Simulation summary

Crystal; Symmetry; Method; Remark; Electron effective mass [mₑ]
Al4PBi2Sb; Pmm2; DFT (PBEsol); doubtful: the gap is so narrow that the bands may be inverted; 0.04